crystal  space group  case  theory  remark  result
amorphous SiO2 with 4.1 OH per nm²  -  reaction O-H* + SiMe2(nBu)(NMe2) → O-SiMe2(nBu)* + HNMe2 (SiMe2(nBu)(NMe2) = butyl(dimethylamino)dimethylsilane), 1.45 nm² cell, gas at 10 Pa  transition-state theory on optB88-vdW//r2SCAN+rVV10  r2SCAN+rVV10 missed its lab check on sticking probabilities; one patch of a glass that a learned potential made; the slab has a lower form; with estimated vibrations  log10 of the net rate per site in s⁻¹, ignoring competing reactions (150 °C) 3.3; log10 of the net rate per site in s⁻¹, ignoring competing reactions (250 °C) 3.2; log10 of the net rate per site in s⁻¹, ignoring competing reactions (350 °C) 2.1; log10 of the net rate per site in s⁻¹, ignoring competing reactions (450 °C) 1.3
InGaZnO4  P2/m, no. 10  O-site Se, Ga and Zn ordered in rows, charge +3, spin 1/2, on the O site with 1 Ga and 3 In at a mean 2.15 Å, about C1 symmetry, nucleus: In with 5 O at 2.08 to 2.25 Å and 1 Se at 2.89 Å, 2.89 Å from the atom with the most spin  PBEsol on HSE06 geometries  this charge is never the stable one  quadrupole coupling eQVzz/h of ¹¹⁵In 197 MHz; net spin on the atom (in its Voronoi cell) 0.012 electrons